Formula & Symmetry & System & Theory & Remark & Result \\
\hline
ordered Zn$_{0.5}$Hg$_{0.5}$Pb$_4$Se$_4$Te & Amm2 & - & GFN1-xTB (tight binding) & - & mean atomic volume 26.4 Å3/atom \\
Ba$_2$CuGa$_7$ & Cmm2 & Si replacing Ga (SiGa) (site 1 of 5), on 1 of 21 sublattice sites & HSE06 hybrid DFT & doubtful & average DOS within approximately ±0.4 eV of the Fermi level 0.284 states/eV per atom \\
Mo$_3$S$_2$Se$_4$ & - & isolated sheet & HSE06 hybrid DFT & doubtful & ionisation energy 5.67 eV \\
ordered InSbSe$_{1.5}$Te$_{1.5}$ & P1 & isolated sheet, 2L & HISS & doubtful & workfunction 5.71 eV \\